First-principles data

Formula & Space group & System & Theory & Length of the 5th to 7th shortest C···Mg contacts among Mg atoms neighboring C or its site before relaxation [Å] & C–Mg stretching force constant for the 5th to 7th nearest Mg among the neighbors of C and of its initial site [eV/Å²] \\
\hline
MgO & Fm$\bar{3}$m & C$_{O}$, q = +4, C displaced from the lattice site on relaxation, similar to a vacancy–interstitial complex & GGA-PBEsol & 3.61 & 0.7 \\